HSEsol run on Zn3In2Ge3N8 (space group Cmm2), neutral N vacancy (next to 3 Ge and 1 In), 32-atom cell finished: average DOS within approximately ±0.4 eV of the Fermi level = 0.077 states/eV per atom